Simulation summary

compound & symmetry & method & lattice constant a [Å] & lattice constant c [Å] & density [g/cm³] & mean distance to the nearest neighbour [Å] & experimental value \\
\hline
hexagonal close-packed rhenium & - & PBEsol & 2.750 & 4.444 & 21.24 & 2.731 & a = 2.76 Å (hexagonal), density 21 g/cm³ (hex) \\
Al3P2As & P3m1 & PBEsol & 3.917 & 9.598 & 2.836 & 2.382 & - \\